We ran r2SCAN+rVV10 on r2SCAN geometries on one impact of a neutral 25 eV Ar atom on Si(100)-(2×1), with one OH and one H on each dimer, and every OH on the same side of the row, after 3.4 exchanges per nm² of OH for Cl (incident along the normal, on a line that passes 1.39 Å from Cl 1.9 Å above the top and 1.74 Å from Si 0.1 Å below the top, slab at 0 K, at the moment of the greatest force on the projectile) (remark: not checked against measurements; one trajectory, not a mean) and found that its potential energy (relative to the slab at rest and the projectile far away) is 6.22 eV.
We ran r2SCAN+rVV10 on r2SCAN geometries on one impact of a neutral 50 eV Ar atom on β-Si3N4(0001) carrying 6.0 Si–H/nm² and 6.0 NH/nm² (incident along the normal, on a line that passes 0.10 Å from H 0.6 Å above the top and 0.53 Å from N 0.2 Å below the top, slab at 0 K, at the moment of the greatest force on the projectile) (remark: not checked against measurements; one trajectory, not a mean) and found that its potential energy (relative to the slab at rest and the projectile far away) is 11.24 eV.